Calculated properties

HSE06 hybrid DFT run on CoTiSi4(11-20) slab in R-3m, 9.0 Å thick layer finished: calculated band-gap energy = 0.00 eV
r2SCAN meta-GGA run on Sc3NiC4 in Immm, (100) surface, 3.4 Å film finished: calculated band-gap energy = 0.00 eV; vs measured: bulk Sc3NiC4 (Immm): band gap = 0 eV (a metal, no gap)